First-principles data

| formula | space group | system | theory | remark | energy of substitution [eV] |
|---|---|---|---|---|---|
| monoclinic In2GaAs3 | Pm | tin substituting for arsenic (Sn_As) (site 3 of 6), 1/12 substitution | r2SCAN+SOC | doubtful: it includes the strain energy of another functional's geometry | 1.66 |
| double perovskite MgLa2GeO6 | - | indium substituting for magnesium (In_Mg), 1/4 substitution | SevenNet-0 (machine-learned potential) | - | 4.49 |
| hexagonal Ni2Ge (dinickel germanide) | P63/mmc | gallium substituting for nickel (Ga_Ni) (11-fold site), 1/24 substitution | r2SCAN meta-GGA | doubtful: it includes the strain energy of another functional's geometry | 1.46 |
| monoclinic TiSn3S4Se4 | Pm | bismuth substituting for tin (Bi_Sn) (site 3 of 3), 1/6 substitution | r2SCAN+D3(BJ) | - | 1.28 |
| cubic Ti2Ir6B | Fm-3m | scandium substituting for titanium (Sc_Ti), 1/8 substitution | DFT (PBEsol) | - | -0.50 |
| monoclinic Cu2Nb8O21 | C2/m | germanium substituting for oxygen (Ge_O) (site 3 of 8), 1/21 substitution | DFT (PBEsol) | - | 7.69 |
| Sn3Si4Ge7 | R3 | As substituting for Ge (site 2 of 3), 1 in 14 | PET-OMat-S (machine-learned potential) | - | 0.27 |
| Zr3GaN | Cmcm | O substituting for N, 1 in 6 | r2SCAN+D3(BJ) | - | -1.63 |
| cubic RbK2P | Fm-3m | bismuth substituting for phosphorus (Bi_P), 1/8 substitution | PBEsol+D3(BJ) | - | -0.38 |
| hexagonal BaPd5 | P6/mmm | strontium substituting for barium (Sr_Ba), 1/6 substitution | HSE06 hybrid DFT | - | 0.00 |
| tetragonal Ag3AsS4 (silver tetrathioarsenate) | I-42m | bismuth substituting for sulfur (Bi_S), 1/32 substitution | MACE-MPA-0 (machine-learned potential) | - | 0.75 |
| cubic ScFe4Ga | F-43m | tungsten substituting for scandium (W_Sc), 1/4 substitution | r2SCAN meta-GGA | - | 1.54 |
| tetragonal Sr2Ag4ZnAl3 | P-4m2 | thallium substituting for aluminum (Tl_Al) (4-fold site), 1/12 substitution | DFT (PBEsol) | - | 0.27 |
| V2Ru3 | I4/mmm | Mn substituting for V, 1 in 10 | PET-OMat-S (machine-learned potential) | - | 0.63 |
| MAX-phase Ti2GaN | - | tin substituting for gallium (Sn_Ga), 1/8 substitution | TM | doubtful: it includes the strain energy of another functional's geometry | 0.16 |
| orthorhombic Ba5GaSi2 | Fmmm | potassium substituting for barium (K_Ba) (13-fold site), 1/20 substitution | PET-OMAD-S (machine-learned potential) | - | 0.86 |